Within r2SCAN, ordered Cd-for-Ga substitution (1 per 8 Ga sites) in GaAs (F-43m) (F-43m Ga7CdAs8 cell, zero net charge, (111)[11-2] shear deformation with all other strains free to relax) is found to have an energy increase ΔE relative to the unsheared crystal at 42% shear strain of 241.8 meV per atom and an energy increase ΔE relative to the unsheared crystal at 45.5% shear strain of 269.5 meV per atom.
Ordered Bi-for-Ge substitution (1 per 16 Ge sites) in Ge (Fd-3m) (F-43m Ge15Bi cell, zero net charge, [111] tensile loading, transverse and shear stresses relaxed) was studied in r2SCAN, where its stored elastic energy at 1% elongation equals 0.6 meV per atom, its stored elastic energy at 2.5% elongation equals 3.9 meV per atom, its stored elastic energy at 5% elongation equals 16.6 meV per atom, its stored elastic energy at 7.5% elongation equals 37.4 meV per atom, its stored elastic energy at 10% elongation equals 65.7 meV per atom and its stored elastic energy at 11.2% elongation equals 82.1 meV per atom.
SnO2 (P4_2/mnm) (rutile-type, (001)[010] shear, all other stress components relaxed) was studied in r2SCAN, where its energy increase ΔE relative to the unsheared crystal at 21% shear strain equals 158.8 meV per atom, its energy increase ΔE relative to the unsheared crystal at 24.5% shear strain equals 213.3 meV per atom, its energy increase ΔE relative to the unsheared crystal at 28% shear strain equals 274.8 meV per atom, its energy increase ΔE relative to the unsheared crystal at 31.5% shear strain equals 344.0 meV per atom, its energy increase ΔE relative to the unsheared crystal at 35% shear strain equals 431.9 meV per atom and its energy increase ΔE relative to the unsheared crystal at 35.9% shear strain equals 462.7 meV per atom.
ZrN (Fm-3m) (under uniaxial compression along [110], all other stress components relaxed) was studied in r2SCAN (remark: past the first instability in r2SCAN), where its elastic strain energy per atom under a compressive strain of 22% equals 973.0 meV per atom, its elastic strain energy per atom under a compressive strain of 24% equals 1193.0 meV per atom, its elastic strain energy per atom under a compressive strain of 26% equals 1437.8 meV per atom, its elastic strain energy per atom under a compressive strain of 28% equals 1703.5 meV per atom, its elastic strain energy per atom under a compressive strain of 28.5% equals 1771.6 meV per atom and its elastic strain energy per atom under a compressive strain of 29% equals 1840.3 meV per atom.
Within r2SCAN, CoAl (Pm-3m) (under uniaxial compression along [111], all other stress components relaxed) is found to have an elastic strain energy per atom under a compressive strain of 0.8% of 0.9 meV per atom, an elastic strain energy per atom under a compressive strain of 2% of 6.0 meV per atom, an elastic strain energy per atom under a compressive strain of 4% of 25.1 meV per atom, an elastic strain energy per atom under a compressive strain of 6% of 60.0 meV per atom, an elastic strain energy per atom under a compressive strain of 8% of 113.5 meV per atom and an elastic strain energy per atom under a compressive strain of 10% of 189.1 meV per atom.
Ga2O3 (R-3c) (corundum-type, under pure shear stress along [-1100] on (0001)) was studied in r2SCAN, where its energy increase ΔE relative to the unsheared crystal at 1.4% shear strain equals 0.5 meV per atom, its energy increase ΔE relative to the unsheared crystal at 3.5% shear strain equals 3.2 meV per atom, its energy increase ΔE relative to the unsheared crystal at 7% shear strain equals 12.7 meV per atom, its energy increase ΔE relative to the unsheared crystal at 10.5% shear strain equals 27.9 meV per atom and its energy increase ΔE relative to the unsheared crystal at 14% shear strain equals 48.6 meV per atom.
Within r2SCAN, Ta (Im-3m) (under uniaxial tension along [110], all other stress components relaxed) (remark: past the first instability in r2SCAN) is found to have a stored elastic energy at 7.5% elongation of 52.2 meV per atom.
AlSb (F-43m) (under uniaxial tension along [110], all other stress components relaxed) was studied in r2SCAN, where its stored elastic energy at 15% elongation equals 134.2 meV per atom, its stored elastic energy at 17.5% elongation equals 173.7 meV per atom, its stored elastic energy at 20% elongation equals 215.6 meV per atom, its stored elastic energy at 22.5% elongation equals 258.5 meV per atom, its stored elastic energy at 25% elongation equals 301.0 meV per atom and its stored elastic energy at 27.5% elongation equals 342.0 meV per atom.
Within r2SCAN, GaSb (F-43m) (under uniaxial strain perpendicular to (110), in-plane lattice parameters fixed) is found to have a stored elastic energy at 1.2% elongation of 1.3 meV per atom, a stored elastic energy at 3% elongation of 7.9 meV per atom, a stored elastic energy at 6% elongation of 30.0 meV per atom, a stored elastic energy at 9% elongation of 63.3 meV per atom, a stored elastic energy at 12% elongation of 105.6 meV per atom and a stored elastic energy at 15% elongation of 154.5 meV per atom.
Ordered Zn-for-Ru substitution (1 per 16 Ru sites) in Ru (P6_3/mmc) (P-6m2 Ru15Zn cell, zero net charge, [0001] tensile loading, transverse and shear stresses relaxed) was studied in r2SCAN (remark: run without spin, though a magnetic state lies lower at the highest stress), where its stored elastic energy at 15% elongation equals 282.7 meV per atom and its stored elastic energy at 17.5% elongation equals 343.6 meV per atom.
Within r2SCAN, BaF2 (Fm-3m) (cubic fluorite phase, [110] tensile loading, zero lateral and shear stresses) is found to have a stored elastic energy at 15% elongation of 78.4 meV per atom.
MoSi2 (P6_222) (C40 structure, uniaxial tension along [10-10], all other stress components relaxed) was studied in r2SCAN (remark: treated as a metal, though r2SCAN gives it a small gap), where its stored elastic energy at 13.9% elongation equals 195.2 meV per atom, its stored elastic energy at 15% elongation equals 216.8 meV per atom, its stored elastic energy at 16.2% elongation equals 241.4 meV per atom and its stored elastic energy at 17.5% elongation equals 264.9 meV per atom.